Computed values

[DFT-r2SCAN] indium zinc oxide (amorphous, 5 In per 1 Zn), In atom (bonded to 5 O; to 6 O without the defect; 2.34 Å from the defect) at an O vacancy holding two H (charge 0; as two H on metals; the missing O was bonded to 3 In; nearest metals In at 1.8 Å, In at 2.2 Å, In at 2.3 Å, In at 3.1 Å and In at 3.3 Å) (remark: such values missed their lab check, which had only other elements; a learned potential made the glass; includes a lasting rearrangement of the glass): ¹¹⁵In NQCC (C_Q) = -100 MHz, electric-field-gradient (EFG) asymmetry η = 0.88
[DFT-r2SCAN] amorphous indium gallium zinc oxide with an atomic ratio of In:Ga:Zn = 2:3:1, In atom (bonded to 6 O at 2.08 to 2.55 Å), quenched sample no. 3, free of defects (remark: such values missed their lab check, which had only other elements; a learned potential made the glass): ¹¹⁵In NQCC (C_Q) = 123 MHz, electric-field-gradient (EFG) asymmetry η = 0.79